1. dissociation of adsorbed N₂H₄ into 2 adsorbed NH₂ on Mo(110) at an O precoverage of 10.7 nm⁻², periodic surface cell of 1.12 square nanometres: harmonic transition-state theory on r2SCAN+rVV10//rev-vdW-DF2 (remark: the same calculation in rev-vdW-DF2 missed its lab check on clean surfaces' barriers; the layer has a lower arrangement that the search missed) log10 kf(200 °C) in s⁻¹ 3.4, log10 kf(300 °C) in s⁻¹ 5.2, log10 kf(400 °C) in s⁻¹ 6.4, log₁₀(k_−1/s⁻¹), reverse step, per site with θ = 1 for each reacting adsorbate, T = 300 °C -17.2
2. Langmuir–Hinshelwood reaction between Mo(NH)Br₂* and H* giving Mo(NH)Br* and HBr* on Mo/N-terminated beta-Mo₂N(001): harmonic transition-state theory on RPBE//rev-vdW-DF2 (remark: close to its periodic image, so may depend on the cell's size; probably too high; no saddle, and the path may rise further) log10 of the site-normalized forward rate constant in s⁻¹ at unit coverages, 200 °C -7.6, log10 of the site-normalized forward rate constant in s⁻¹ at unit coverages, 300 °C -3.7, log10 of the site-normalized forward rate constant in s⁻¹ at unit coverages, 400 °C -0.9, log₁₀(k_−1/s⁻¹), reverse step, per site with θ = 1 for each reacting adsorbate, T = 300 °C 6.7
3. SiClI(ads) → SiI(ads) + Cl(ads) on NiSi(111) with mixed Ni/Si termination: harmonic transition-state theory on RPBE//rev-vdW-DF2 (remark: the surface itself rearranges; a bond is so stretched that an adsorbate may be little more than its pieces; no saddle, as the path falls straight to the products; further bonds break past the saddle) log10 kf(200 °C) in s⁻¹ 9.6, log10 kf(300 °C) in s⁻¹ 10.0, log10 kf(400 °C) in s⁻¹ 10.4
4. decomposition of adsorbed CH₂NH₂ to adsorbed CH₂NH and adsorbed H on the silicon-terminated (101̄1) face of hexagonal MoSi₂: harmonic transition-state theory on optB88-vdW//rev-vdW-DF2 (remark: the same calculation in rev-vdW-DF2 missed its lab check on barriers; the surface itself rearranges) log10 kf(200 °C) in s⁻¹ 5.2, log10 kf(300 °C) in s⁻¹ 6.6, log10 kf(400 °C) in s⁻¹ 7.6
5. Al(CH₃)₃F* → Al(CH₃)₂F* + CH₃* on Al-terminated Al₃Ta(110): harmonic transition-state theory on r2SCAN+rVV10//rev-vdW-DF2 (remark: the same calculation in rev-vdW-DF2 missed its lab check on barriers) log10 kf(200 °C) in s⁻¹ 8.8, log10 kf(300 °C) in s⁻¹ 9.3, log10 kf(400 °C) in s⁻¹ 9.7, log₁₀(k_−1/s⁻¹), reverse step, per site with θ = 1 for each reacting adsorbate, T = 300 °C 5.0
6. the reaction Ir(acac)(CO)2* + O* → Ir(acac)(CO)* + CO2* on Ir(111) precovered with 5.0 O per nm², 1.61 nm² cell, acac: acetylacetonate: harmonic transition-state theory on rev-vdW-DF2 (remark: this method missed its lab check on clean surfaces' barriers; the barrier may be too high, as the path starts above the reactants' lowest state; the barrier may be too low, as DFT didn't follow the whole path; DFT didn't follow the whole path; may be too fast, as any rise to the separated fragments isn't counted) log10 of the site-normalized forward rate constant in s⁻¹ at unit coverages, 200 °C -6.5, log10 of the site-normalized forward rate constant in s⁻¹ at unit coverages, 300 °C -3.4, log10 of the site-normalized forward rate constant in s⁻¹ at unit coverages, 400 °C -1.2
7. the reaction Ir(acac)3* → Ir(acac)2* + acac* on Al/Ir-terminated IrAl(110), acac: acetylacetonate: harmonic transition-state theory on rev-vdW-DF2 (remark: this method missed its lab check on barriers; DFT didn't follow the whole path) log10 kf(200 °C) in s⁻¹ 4.6, log10 kf(300 °C) in s⁻¹ 6.2, log10 kf(400 °C) in s⁻¹ 7.3, log₁₀(k_−1/s⁻¹), reverse step, per site with θ = 1 for each reacting adsorbate, T = 300 °C -13.6, log10 of the fraction of gas-phase collisions with the surface that lead to reaction at 300 °C -4.5
8. splitting of RhH(PF₃)₃* into RhH(PF₃)₂* + PF₃* on the mixed aluminum/rhodium-terminated RhAl(110) surface: harmonic transition-state theory on r2SCAN+rVV10//rev-vdW-DF2 (remark: the same calculation in rev-vdW-DF2 missed its lab check on barriers) log10 kf(200 °C) in s⁻¹ 3.4, log10 kf(300 °C) in s⁻¹ 5.1, log10 kf(400 °C) in s⁻¹ 6.3, log₁₀(k_−1/s⁻¹), reverse step, per site with θ = 1 for each reacting adsorbate, T = 300 °C -1.6